{"formula": "gas-phase dissociation EtSH → CH3CH2S + H", "case": "parent molecule: ethanethiol", "xc": "B2GP-PLYP-D3(BJ)//ωB97X-D3(BJ)", "remark": "not checked against measurements", "bond dissociation energy at 0 K [eV]": 3.56}
{"formula": "vapor-phase WF5(NH2) splitting into neutral WF5 and NH2 fragments", "xc": "ωB97M-V//ωB97X-D3(BJ)", "remark": "not checked against measurements", "bond dissociation energy at 0 K [eV]": 3.23}
{"formula": "the gas-phase dissociation Au(CO) → Au + CO", "xc": "ωB97M-V//ωB97X-D3(BJ)", "remark": "not checked against measurements", "bond dissociation energy at 0 K [eV]": 0.44}
{"formula": "gas-phase dissociation GeMe2F → GeMe2 + F", "xc": "r2SCAN-D4//ωB97X-D3(BJ)", "remark": "not checked against measurements; a structure keeps a stray imaginary mode", "bond dissociation energy at 0 K [eV]": 4.55}
{"formula": "gas-phase dissociation BCl3(NHMe2) → BCl2(NHMe2) + Cl", "xc": "r2SCAN-D4//ωB97X-D3(BJ)", "remark": "not checked against measurements", "bond dissociation energy at 0 K [eV]": 4.78}
{"formula": "gas-phase dissociation Si(NEt2)(OMe)3 → Si(OMe)3 + NEt2", "xc": "PBE0-D3(BJ)//ωB97X-D3(BJ)", "remark": "not checked against measurements", "bond dissociation energy at 0 K [eV]": 4.12}
{"formula": "the gas-phase dissociation AsO → As + O", "xc": "PBE0-D3(BJ)//ωB97X-D3(BJ)", "remark": "not checked against measurements", "bond dissociation energy at 0 K [eV]": 4.73}
{"formula": "gas-phase dissociation HfCp2Br2 → HfCp2Br + Br", "xc": "ωB97M-V//ωB97X-D3(BJ)", "remark": "not checked against measurements", "bond dissociation energy at 0 K [eV]": 3.90}
{"formula": "C(OH) → C + OH (gas phase)", "xc": "CCSD(T)//ωB97X-D3(BJ)", "remark": "not checked against measurements", "bond dissociation energy at 0 K [eV]": 5.44}
{"formula": "gas-phase dissociation Ti(OMe)2 → Ti(OMe) + OCH3", "xc": "CCSD(T)//ωB97X-D3(BJ)", "remark": "not checked against measurements; a ground state's spin is unsure", "bond dissociation energy at 0 K [eV]": 5.27}
{"formula": "the gas-phase dissociation W(CO)4(N2) → W(CO)3(N2) + CO", "xc": "ωB97M-V//ωB97X-D3(BJ)", "remark": "not checked against measurements", "bond dissociation energy at 0 K [eV]": 1.81}
{"formula": "gas-phase dissociation Sb(OMe)2 → Sb(OMe) + OCH3", "xc": "r2SCAN-D4//ωB97X-D3(BJ)", "remark": "not checked against measurements", "bond dissociation energy at 0 K [eV]": 2.69}